First-principles data

Ba6Ga10Al2O23(O2) (space group P1) by r2SCAN → modulus of rigidity 34 GPa, Young's modulus E 88 GPa
Sc2Te2Se (space group R-3m) by r2SCAN → bulk modulus B 24 GPa
Hf3BO3 (space group Pm-3m) by a learned potential, on a structure that the potential relaxed and DFT didn't → mean atomic volume of the structure optimised with a machine-learned potential and not with DFT 12.82 Å³ per atom, MLFF formation energy E_form of the MLFF-optimised structure without DFT re-optimisation -2.582 eV per atom, ML-potential decomposition energy (negative if stable, structure relaxed by the potential and not by DFT) 170 meV/atom
LaNi2Ge2 (space group I4/mmm) by r2SCAN → E_form -0.70 eV per atom
KIrS2 (space group P-3m1) by r2SCAN → theoretical density 6.03 g/cm3, formation energy ΔE_cp relative to the most competing phases 9 meV/atom, cohesive energy 4.34 eV per atom
TiO(SO4) (space group Pnma) by HSE06 → calculated E_gap 3.77 eV
NaLiTe (space group Pnma) by r2SCAN → r2SCAN electronic dielectric constant 4.80
GeTa4Mo4Se15 (space group Cm) by r2SCAN → V/N 22.6 Å³ per atom